Simulation summary

Formula  Space group  System  measured  Method  Remark  Result
theta-Al2O3  -  -  Al2O3 (R-3c): shear modulus = 163 GPa (ceramic, pore-free), Young's modulus = 390 GPa (99% Al2O3 ceramic)  r2SCAN+rVV10  -  shear modulus 114 GPa; elastic modulus 288 GPa
Ag2CdSnTe4  I-42m, no. 121  -  -  r2SCAN+rVV10  -  ΔE_f -0.22 eV/atom
GaNbRh2(101)  I4/mmm, no. 139  -  -  r²SCAN  -  surface energy γ 2.33 J/m2
AsHf2Ni  P2_1/m, no. 11  -  -  r²SCAN  -  ΔE_f -0.86 eV/atom
Sr4Nb5O15  C2/m  (311) surface  -  r²SCAN  -  surface energy γ 1.33 J/m2
O6Ta2Zn  Pbcn, no. 60  interstitial fluorine  -  the study of a defect (r2SCAN, against HSE06's band edges)  -  defect formation enthalpy at mid-gap E_F under the growth conditions most favourable to the defect 2.46 eV; fluorine interstitial defect formation energy relative to the pure element, with the Fermi level at midgap -0.32 eV
Ca3Ir  Pnma, no. 62  -  -  r²SCAN  -  ΔE_f -0.33 eV/atom
Al10O16Zn(10-11)  R3m, no. 160  -  -  r²SCAN  may be polar  surface energy γ 1.75 J/m2
Ac2Au2Pb(201)  P4/mbm, no. 127  slab: large  -  RPBE  -  OH adsorption energy (RPBE) -1.64 eV
stannite-type Cu2FeGeSe4  -  -  -  r²SCAN  -  net magnetic moment μ 0.00 Bohr magnetons per atom
MnNb3S6  P6_322, no. 182  -  -  r²SCAN  -  net magnetic moment μ 0.43 Bohr magnetons per atom
Mg2GaPN4  Pmn21  -  -  r²SCAN  no self-trapped carrier was found  self-trapping energy E_ST for electrons 0.00 eV
CN2Ni  R-3m, no. 166  -  -  r2SCAN+rVV10  -  D_calc 4.22 g/cm³; ΔE vs. competing phases 31 meV/atom; cohesive energy per atom 5.55 eV/atom
Cl6Pb2Sr  Pnma, no. 62  -  -  r²SCAN  -  bulk modulus B 29 GPa
Mg3Te4Zn  P-43m, no. 215  -  -  DD-RSH-CAM with spin-orbit coupling  -  calculated E_gap 3.17 eV
A15 SnTa3(111)  -  -  -  r2SCAN+rVV10  -  surface energy γ 2.44 J/m2
Ca24CrO36Ru5  P-3, no. 147  -  -  r²SCAN  the magnetic order is undecided  net magnetic moment μ 0.06 Bohr magnetons per atom
O20Sn7Ti3  Cmmm, no. 65  -  -  the study of doping limits (r2SCAN, against HSE06's band edges)  -  n-type pinning energy below the CBM -0.34 eV; p-type pinning level E_pin − E_VBM 0.95 eV
SrPt3Al2  P6/mmm  -  -  r²SCAN  -  bulk modulus B 140 GPa
Cu9Si2Sr(110)  I4_1/amd, no. 141  -  -  r²SCAN  -  workfunction 3.56 eV
BeHgSe2(102)  I-42d, no. 122  -  -  r2SCAN+rVV10  -  surface energy γ 0.46 J/m2
higher manganese silicide Mn4Si7(110)  -  nonmagnetic calculation  -  GGA-PBEsol  may be polar  surface energy γ 2.58 J/m2
Bi2MgTe4(0001)  R-3m, no. 166  -  -  r²SCAN  -  E_vac − E_VBM 5.43 eV
Ca26MgO27  Fm-3m  -  -  r2SCAN0  -  ΔE_f -3.19 eV/atom
RhYZn2  Cmcm, no. 63  -  -  r²SCAN  -  bulk modulus B 96 GPa
Lu2FeCo2  Immm  -  -  r²SCAN  -  maximum local magnetic moment 2.75 μ_B; J_s 0.00 T; unsigned degree of spin polarisation at E_F 0.00 %; energy gain of the FM state over the most stable alternative spin configuration -33 meV per magnetic atom
GeNbSc  P4/nmm, no. 129  -  -  GGA-PBEsol  -  V/N 18.5 Å³ per atom
Zr2N  I41/amd  -  -  r²SCAN  -  D_calc 6.62 g/cm³; ΔE vs. competing phases 5 meV/atom; cohesive energy per atom 6.76 eV/atom; electronic DOS g(E_F) 0.41 per eV per atom
Ag2GeSeTe2(010)  Imm2, no. 44  -  -  r2SCAN+rVV10  -  workfunction 5.02 eV
1T-ZrS2  P-3m1  -  formation enthalpy = -577.4 kJ/mol (hexagonal, 298 K)  optB86b-vdW  -  ΔE_f -1.64 eV/atom
BiSb7Te12  C2/m  Pd on Sb's site  -  the study of a defect (r2SCAN+rVV10, against HSE06's band edges)  -  defect formation enthalpy at mid-gap E_F under the growth conditions most favourable to the defect 0.80 eV
LaN4Sr  C2, no. 5  -  -  r²SCAN  -  net magnetic moment μ 0.00 Bohr magnetons per atom